Simulation summary

Compound & Case & Method & Result \\
\hline
c-silicon & Co in an interstitial position, charge +1, spin 1, about Td symmetry, nucleus: Si with 4 Si at 2.35 to 2.36 Å, 4.52 Å from the atom with the most spin, mean of 12 alike & HSE06 & Voronoi atomic spin population ρ 0.006 electrons; net s-electron spin within the atom's projector augmented-wave sphere 0.001 electrons; p-projected spin magnetization within the atom's PAW sphere 0.002 electrons \\
m-hafnium oxide & N–C defect pair (N$_{\mathrm{O}}$–C$_{\mathrm{O}}$), charge +2, spin 1/2, on the O site with 3 Hf at a mean 2.08 Å and the O site with 3 Hf at a mean 2.08 Å, about C1 symmetry, nucleus: Hf with 5 O at 2.05 to 2.15 Å, 1 N at 2.25 Å and 1 C at 2.27 Å, 2.27 Å from the atom with the most spin & PBEsol on HSE06 geometries & Voronoi atomic spin population ρ 0.144 electrons \\
4H-silicon carbide & N in an interstitial position, 4H polytype, charge 0, spin 1/2, about Cs symmetry, nucleus: Si with 4 C at 1.79 to 1.88 Å, 1.79 Å from the atom with the most spin, mean of 2 alike & PBEsol on HSE06 geometries & Voronoi atomic spin population ρ 0.013 electrons \\
alpha-quartz silica & Cu–N defect pair (Cu$_{\mathrm{i}}$–N$_{\mathrm{O}}$), charge +1, spin 1/2, about C1 symmetry, nucleus: Cu with 1 N at 1.82 Å and 3 O at 1.93 to 2.31 Å, part of the defect and with the most spin & DD-PBE0 on HSE06 geometries & Voronoi atomic spin population ρ 0.798 electrons \\